Calculated properties

r2SCANh predicts that La₁₁TcTe₁₁S₆I (space group #8) has a crystal density of 5.69 g/cm3 and an E_compound − E_competing phases of 130 meV atom⁻¹.
vdW-DF-cx gives Tl2S (space group R3m) a crystal density of 8.15 g/cm3, an E_compound − E_competing phases of 20 meV atom⁻¹ and a DOS(EF) of 0.04 per eV per atom. As measured, Tl2S (carlinite, R-3) has a density of 8.55 g/cm³ (calculated from X-ray cell).
r2SCAN meta-GGA predicts that Na2(NO2)(NO3) (space group C2) has a crystal density of 2.28 g/cm3, an E_compound − E_competing phases of 39 meV atom⁻¹ and a cohesive energy of the solid of 3.83 eV per atom.
r2SCAN+rVV10 predicts that Fr₂ZnO₂ (space group #139) has a crystal density of 6.55 g/cm3 and an E_compound − E_competing phases of 45 meV atom⁻¹.